Relaxed structures from a DFT study of atomic H adsorbed on Ir(111) precovered with 5.8 N per nm²

They can include metastable forms and reference structures, such as a clean host or a free molecule. Learned potentials proposed many of the starting structures, and made any amorphous part.

A slab (HIr96N6), relaxed in rev-vdW-DF2 with the first 64 atoms held:
103
Lattice="10.9144 0 0 -5.4572 9.4522 0 0 0 25" pbc="T T F"
Ir 1.364 0.788 6
Ir 4.093 0.788 6
Ir 6.822 0.788 6
Ir 9.55 0.788 6
Ir 0 3.151 6
Ir 2.729 3.151 6
Ir 5.457 3.151 6
Ir 8.186 3.151 6
Ir -1.364 5.514 6
Ir 1.364 5.514 6
Ir 4.093 5.514 6
Ir 6.822 5.514 6
Ir -2.729 7.877 6
Ir 0 7.877 6
Ir 2.729 7.877 6
Ir 5.457 7.877 6
Ir 0 0 8.228
Ir 2.729 0 8.228
Ir 5.457 0 8.228
Ir 8.186 0 8.228
Ir -1.364 2.363 8.228
Ir 1.364 2.363 8.228
Ir 4.093 2.363 8.228
Ir 6.822 2.363 8.228
Ir -2.729 4.726 8.228
Ir 0 4.726 8.228
Ir 2.729 4.726 8.228
Ir 5.457 4.726 8.228
Ir -4.093 7.089 8.228
Ir -1.364 7.089 8.228
Ir 1.364 7.089 8.228
Ir 4.093 7.089 8.228
Ir 0 1.575 10.456
Ir 2.729 1.575 10.456
Ir 5.457 1.575 10.456
Ir 8.186 1.575 10.456
Ir -1.364 3.938 10.456
Ir 1.364 3.938 10.456
Ir 4.093 3.938 10.456
Ir 6.822 3.938 10.456
Ir -2.729 6.301 10.456
Ir 0 6.301 10.456
Ir 2.729 6.301 10.456
Ir 5.457 6.301 10.456
Ir -4.093 8.665 10.456
Ir -1.364 8.665 10.456
Ir 1.364 8.665 10.456
Ir 4.093 8.665 10.456
Ir 1.364 0.788 12.684
Ir 4.093 0.788 12.684
Ir 6.822 0.788 12.684
Ir 9.55 0.788 12.684
Ir 0 3.151 12.684
Ir 2.729 3.151 12.684
Ir 5.457 3.151 12.684
Ir 8.186 3.151 12.684
Ir -1.364 5.514 12.684
Ir 1.364 5.514 12.684
Ir 4.093 5.514 12.684
Ir 6.822 5.514 12.684
Ir -2.729 7.877 12.684
Ir 0 7.877 12.684
Ir 2.729 7.877 12.684
Ir 5.457 7.877 12.684
Ir 1.363 2.355 14.843
Ir 5.466 4.723 14.842
Ir 1.366 7.095 14.841
Ir 0.005 0.001 14.856
Ir 2.723 0.001 14.909
Ir -1.355 2.358 14.93
Ir 4.105 2.361 14.916
Ir 6.831 2.368 14.939
Ir -2.729 4.726 14.851
Ir -0.001 4.717 14.911
Ir 2.733 4.722 14.91
Ir -1.351 7.093 14.913
Ir 4.093 7.093 14.908
Ir 6.826 7.078 14.912
Ir 0.002 9.449 14.851
Ir 2.725 9.447 14.935
Ir 2.76 1.593 17.139
Ir 5.454 1.579 17.139
Ir 8.201 1.566 17.123
Ir -1.335 3.938 17.138
Ir 1.383 3.942 17.141
Ir 4.098 3.933 17.145
Ir 0.019 6.266 17.142
Ir 2.745 6.286 17.137
Ir 5.441 6.3 17.142
Ir 4.098 8.627 17.138
Ir -0.016 1.583 17.247
Ir 6.833 3.896 17.242
Ir -2.675 6.347 17.161
Ir -4.059 8.592 17.168
Ir -1.424 8.664 17.162
Ir 1.402 8.678 17.242
N 5.362 0.041 18.317
N 1.462 2.403 18.325
N -2.625 4.781 18.318
N 5.389 4.777 18.333
N 1.369 6.983 18.324
N 5.469 9.334 18.314
H 8.209 1.553 18.726

A slab (HIr96N6), relaxed in rev-vdW-DF2 with the first 64 atoms held:
103
Lattice="10.9144 0 0 -5.4572 9.4522 0 0 0 25" pbc="T T F"
Ir 1.364 0.788 6
Ir 4.093 0.788 6
Ir 6.822 0.788 6
Ir 9.55 0.788 6
Ir 0 3.151 6
Ir 2.729 3.151 6
Ir 5.457 3.151 6
Ir 8.186 3.151 6
Ir -1.364 5.514 6
Ir 1.364 5.514 6
Ir 4.093 5.514 6
Ir 6.822 5.514 6
Ir -2.729 7.877 6
Ir 0 7.877 6
Ir 2.729 7.877 6
Ir 5.457 7.877 6
Ir 0 0 8.228
Ir 2.729 0 8.228
Ir 5.457 0 8.228
Ir 8.186 0 8.228
Ir -1.364 2.363 8.228
Ir 1.364 2.363 8.228
Ir 4.093 2.363 8.228
Ir 6.822 2.363 8.228
Ir -2.729 4.726 8.228
Ir 0 4.726 8.228
Ir 2.729 4.726 8.228
Ir 5.457 4.726 8.228
Ir -4.093 7.089 8.228
Ir -1.364 7.089 8.228
Ir 1.364 7.089 8.228
Ir 4.093 7.089 8.228
Ir 0 1.575 10.456
Ir 2.729 1.575 10.456
Ir 5.457 1.575 10.456
Ir 8.186 1.575 10.456
Ir -1.364 3.938 10.456
Ir 1.364 3.938 10.456
Ir 4.093 3.938 10.456
Ir 6.822 3.938 10.456
Ir -2.729 6.301 10.456
Ir 0 6.301 10.456
Ir 2.729 6.301 10.456
Ir 5.457 6.301 10.456
Ir -4.093 8.665 10.456
Ir -1.364 8.665 10.456
Ir 1.364 8.665 10.456
Ir 4.093 8.665 10.456
Ir 1.364 0.788 12.684
Ir 4.093 0.788 12.684
Ir 6.822 0.788 12.684
Ir 9.55 0.788 12.684
Ir 0 3.151 12.684
Ir 2.729 3.151 12.684
Ir 5.457 3.151 12.684
Ir 8.186 3.151 12.684
Ir -1.364 5.514 12.684
Ir 1.364 5.514 12.684
Ir 4.093 5.514 12.684
Ir 6.822 5.514 12.684
Ir -2.729 7.877 12.684
Ir 0 7.877 12.684
Ir 2.729 7.877 12.684
Ir 5.457 7.877 12.684
Ir 4.085 2.366 14.848
Ir 2.732 9.45 14.823
Ir 0.004 0.001 14.915
Ir 5.462 0.001 14.906
Ir -1.357 2.357 14.916
Ir 1.374 2.367 14.85
Ir 6.822 2.359 14.907
Ir -2.726 4.736 14.859
Ir -0.004 4.73 14.906
Ir 2.732 4.705 14.888
Ir 5.471 4.729 14.912
Ir -4.09 7.087 14.867
Ir -1.364 7.084 14.875
Ir 1.38 7.086 14.917
Ir 4.088 7.088 14.914
Ir -2.724 9.447 14.945
Ir 0.009 1.574 17.145
Ir 5.472 1.57 17.136
Ir 8.197 1.574 17.142
Ir -1.359 3.899 17.138
Ir 6.831 3.895 17.14
Ir -4.116 8.676 17.145
Ir -1.307 8.685 17.145
Ir 1.369 8.664 17.145
Ir 4.114 8.665 17.14
Ir 2.738 1.538 17.231
Ir 1.34 3.991 17.159
Ir 4.135 3.99 17.157
Ir 2.738 6.235 17.158
Ir 0.081 6.31 17.168
Ir 5.398 6.304 17.166
Ir -2.712 6.301 17.297
N 1.288 2.442 18.317
N 4.191 2.436 18.31
N 8.191 4.55 18.346
N -1.192 7.173 18.347
N 6.666 7.167 18.348
N 2.744 9.442 18.288
H 2.757 6.292 18.757

A slab (HIr96N6), relaxed in rev-vdW-DF2 with the first 64 atoms held:
103
Lattice="10.9144 0 0 -5.4572 9.4522 0 0 0 25" pbc="T T F"
Ir 1.364 0.788 6
Ir 4.093 0.788 6
Ir 6.822 0.788 6
Ir 9.55 0.788 6
Ir 0 3.151 6
Ir 2.729 3.151 6
Ir 5.457 3.151 6
Ir 8.186 3.151 6
Ir -1.364 5.514 6
Ir 1.364 5.514 6
Ir 4.093 5.514 6
Ir 6.822 5.514 6
Ir -2.729 7.877 6
Ir 0 7.877 6
Ir 2.729 7.877 6
Ir 5.457 7.877 6
Ir 0 0 8.228
Ir 2.729 0 8.228
Ir 5.457 0 8.228
Ir 8.186 0 8.228
Ir -1.364 2.363 8.228
Ir 1.364 2.363 8.228
Ir 4.093 2.363 8.228
Ir 6.822 2.363 8.228
Ir -2.729 4.726 8.228
Ir 0 4.726 8.228
Ir 2.729 4.726 8.228
Ir 5.457 4.726 8.228
Ir -4.093 7.089 8.228
Ir -1.364 7.089 8.228
Ir 1.364 7.089 8.228
Ir 4.093 7.089 8.228
Ir 0 1.575 10.456
Ir 2.729 1.575 10.456
Ir 5.457 1.575 10.456
Ir 8.186 1.575 10.456
Ir -1.364 3.938 10.456
Ir 1.364 3.938 10.456
Ir 4.093 3.938 10.456
Ir 6.822 3.938 10.456
Ir -2.729 6.301 10.456
Ir 0 6.301 10.456
Ir 2.729 6.301 10.456
Ir 5.457 6.301 10.456
Ir -4.093 8.665 10.456
Ir -1.364 8.665 10.456
Ir 1.364 8.665 10.456
Ir 4.093 8.665 10.456
Ir 1.364 0.788 12.684
Ir 4.093 0.788 12.684
Ir 6.822 0.788 12.684
Ir 9.55 0.788 12.684
Ir 0 3.151 12.684
Ir 2.729 3.151 12.684
Ir 5.457 3.151 12.684
Ir 8.186 3.151 12.684
Ir -1.364 5.514 12.684
Ir 1.364 5.514 12.684
Ir 4.093 5.514 12.684
Ir 6.822 5.514 12.684
Ir -2.729 7.877 12.684
Ir 0 7.877 12.684
Ir 2.729 7.877 12.684
Ir 5.457 7.877 12.684
Ir 1.362 2.357 14.843
Ir 5.465 4.725 14.842
Ir 1.365 7.096 14.84
Ir 0.003 0.003 14.856
Ir 2.722 0.003 14.909
Ir -1.357 2.359 14.93
Ir 4.104 2.363 14.916
Ir 6.829 2.369 14.94
Ir -0.002 4.719 14.912
Ir 2.732 4.724 14.91
Ir 8.184 4.728 14.851
Ir -1.353 7.095 14.912
Ir 4.092 7.094 14.908
Ir 6.825 7.08 14.912
Ir 2.724 9.448 14.935
Ir 0 9.45 14.851
Ir 2.759 1.596 17.14
Ir 5.451 1.581 17.14
Ir 8.199 1.569 17.124
Ir -1.337 3.941 17.138
Ir 1.381 3.945 17.142
Ir 4.097 3.936 17.146
Ir 0.017 6.268 17.143
Ir 2.743 6.289 17.137
Ir 5.438 6.303 17.143
Ir 4.095 8.63 17.138
Ir -0.019 1.586 17.247
Ir 6.831 3.899 17.241
Ir -2.677 6.35 17.161
Ir -4.061 8.595 17.168
Ir -1.427 8.666 17.162
Ir 1.399 8.68 17.241
N 5.359 0.043 18.316
N 1.461 2.406 18.324
N -2.627 4.784 18.318
N 5.387 4.78 18.333
N 1.367 6.986 18.323
N 5.468 9.336 18.313
H 8.207 1.556 18.727

A slab (HIr96N6), relaxed in rev-vdW-DF2 with the first 64 atoms held:
103
Lattice="10.9144 0 0 -5.4572 9.4522 0 0 0 25" pbc="T T F"
Ir 1.364 0.788 6
Ir 4.093 0.788 6
Ir 6.822 0.788 6
Ir 9.55 0.788 6
Ir 0 3.151 6
Ir 2.729 3.151 6
Ir 5.457 3.151 6
Ir 8.186 3.151 6
Ir -1.364 5.514 6
Ir 1.364 5.514 6
Ir 4.093 5.514 6
Ir 6.822 5.514 6
Ir -2.729 7.877 6
Ir 0 7.877 6
Ir 2.729 7.877 6
Ir 5.457 7.877 6
Ir 0 0 8.228
Ir 2.729 0 8.228
Ir 5.457 0 8.228
Ir 8.186 0 8.228
Ir -1.364 2.363 8.228
Ir 1.364 2.363 8.228
Ir 4.093 2.363 8.228
Ir 6.822 2.363 8.228
Ir -2.729 4.726 8.228
Ir 0 4.726 8.228
Ir 2.729 4.726 8.228
Ir 5.457 4.726 8.228
Ir -4.093 7.089 8.228
Ir -1.364 7.089 8.228
Ir 1.364 7.089 8.228
Ir 4.093 7.089 8.228
Ir 0 1.575 10.456
Ir 2.729 1.575 10.456
Ir 5.457 1.575 10.456
Ir 8.186 1.575 10.456
Ir -1.364 3.938 10.456
Ir 1.364 3.938 10.456
Ir 4.093 3.938 10.456
Ir 6.822 3.938 10.456
Ir -2.729 6.301 10.456
Ir 0 6.301 10.456
Ir 2.729 6.301 10.456
Ir 5.457 6.301 10.456
Ir -4.093 8.665 10.456
Ir -1.364 8.665 10.456
Ir 1.364 8.665 10.456
Ir 4.093 8.665 10.456
Ir 1.364 0.788 12.684
Ir 4.093 0.788 12.684
Ir 6.822 0.788 12.684
Ir 9.55 0.788 12.684
Ir 0 3.151 12.684
Ir 2.729 3.151 12.684
Ir 5.457 3.151 12.684
Ir 8.186 3.151 12.684
Ir -1.364 5.514 12.684
Ir 1.364 5.514 12.684
Ir 4.093 5.514 12.684
Ir 6.822 5.514 12.684
Ir -2.729 7.877 12.684
Ir 0 7.877 12.684
Ir 2.729 7.877 12.684
Ir 5.457 7.877 12.684
Ir 6.824 2.352 14.841
Ir 0.006 4.727 14.84
Ir 6.818 7.092 14.838
Ir -1.358 2.361 14.906
Ir 1.368 2.37 14.926
Ir 4.102 2.359 14.917
Ir -2.726 4.724 14.912
Ir 2.727 4.733 14.852
Ir 5.459 4.719 14.909
Ir -1.362 7.088 14.902
Ir 1.37 7.079 14.915
Ir 4.104 7.099 14.914
Ir -2.733 9.441 14.923
Ir 0.011 9.449 14.863
Ir 2.722 9.448 14.918
Ir 5.453 9.445 14.857
Ir 0.001 1.577 17.135
Ir 2.742 1.562 17.063
Ir 8.21 1.615 17.131
Ir -1.362 3.926 17.144
Ir 4.119 3.924 17.144
Ir 6.832 3.948 17.141
Ir -2.71 6.289 17.134
Ir -0.023 6.291 17.14
Ir 2.777 6.309 17.145
Ir 5.477 6.264 17.139
Ir -1.363 8.63 17.142
Ir 1.369 8.592 17.218
Ir 4.046 8.663 17.219
Ir 5.423 1.575 17.259
Ir 1.38 3.88 17.256
Ir -4.057 8.69 17.254
N 6.909 2.413 18.321
N -0.074 4.77 18.331
N 2.835 4.766 18.331
N 6.828 6.98 18.32
N 10.867 0.076 18.355
H 2.732 8.639 18.41
N -0.053 9.356 18.361

A slab (HIr96N6), relaxed in rev-vdW-DF2 with the first 64 atoms held:
103
Lattice="10.9144 0 0 -5.4572 9.4522 0 0 0 25" pbc="T T F"
Ir 1.364 0.788 6
Ir 4.093 0.788 6
Ir 6.822 0.788 6
Ir 9.55 0.788 6
Ir 0 3.151 6
Ir 2.729 3.151 6
Ir 5.457 3.151 6
Ir 8.186 3.151 6
Ir -1.364 5.514 6
Ir 1.364 5.514 6
Ir 4.093 5.514 6
Ir 6.822 5.514 6
Ir -2.729 7.877 6
Ir 0 7.877 6
Ir 2.729 7.877 6
Ir 5.457 7.877 6
Ir 0 0 8.228
Ir 2.729 0 8.228
Ir 5.457 0 8.228
Ir 8.186 0 8.228
Ir -1.364 2.363 8.228
Ir 1.364 2.363 8.228
Ir 4.093 2.363 8.228
Ir 6.822 2.363 8.228
Ir -2.729 4.726 8.228
Ir 0 4.726 8.228
Ir 2.729 4.726 8.228
Ir 5.457 4.726 8.228
Ir -4.093 7.089 8.228
Ir -1.364 7.089 8.228
Ir 1.364 7.089 8.228
Ir 4.093 7.089 8.228
Ir 0 1.575 10.456
Ir 2.729 1.575 10.456
Ir 5.457 1.575 10.456
Ir 8.186 1.575 10.456
Ir -1.364 3.938 10.456
Ir 1.364 3.938 10.456
Ir 4.093 3.938 10.456
Ir 6.822 3.938 10.456
Ir -2.729 6.301 10.456
Ir 0 6.301 10.456
Ir 2.729 6.301 10.456
Ir 5.457 6.301 10.456
Ir -4.093 8.665 10.456
Ir -1.364 8.665 10.456
Ir 1.364 8.665 10.456
Ir 4.093 8.665 10.456
Ir 1.364 0.788 12.684
Ir 4.093 0.788 12.684
Ir 6.822 0.788 12.684
Ir 9.55 0.788 12.684
Ir 0 3.151 12.684
Ir 2.729 3.151 12.684
Ir 5.457 3.151 12.684
Ir 8.186 3.151 12.684
Ir -1.364 5.514 12.684
Ir 1.364 5.514 12.684
Ir 4.093 5.514 12.684
Ir 6.822 5.514 12.684
Ir -2.729 7.877 12.684
Ir 0 7.877 12.684
Ir 2.729 7.877 12.684
Ir 5.457 7.877 12.684
Ir 9.546 2.364 14.838
Ir 2.736 4.727 14.844
Ir -2.728 9.444 14.839
Ir 0.001 -0.001 14.906
Ir 8.189 0.008 14.923
Ir 1.368 2.361 14.911
Ir 4.098 2.359 14.907
Ir 6.827 2.37 14.856
Ir 0.003 4.73 14.904
Ir 5.455 4.73 14.913
Ir 8.184 4.714 14.922
Ir -4.078 7.089 14.912
Ir -1.371 7.084 14.859
Ir 1.371 7.08 14.916
Ir 4.098 7.081 14.857
Ir -0.006 9.446 14.927
Ir 0.019 1.561 17.136
Ir 2.738 1.575 17.141
Ir 5.452 1.571 17.14
Ir -1.312 3.922 17.131
Ir 1.358 3.922 17.139
Ir 4.08 3.9 17.142
Ir 0.012 6.287 17.14
Ir 5.5 6.322 17.148
Ir -4.103 8.678 17.143
Ir 1.375 8.653 17.062
Ir 4.115 8.684 17.141
Ir 6.775 3.961 17.211
Ir -2.738 6.246 17.22
Ir -1.315 8.669 17.248
Ir 8.179 1.519 17.264
Ir 2.702 6.322 17.259
N 2.645 0.039 18.327
N -1.269 2.402 18.322
N 2.728 4.621 18.323
N 4.188 7.149 18.325
N 6.723 2.361 18.362
H 7.524 5.119 18.404
N -1.311 7.003 18.36
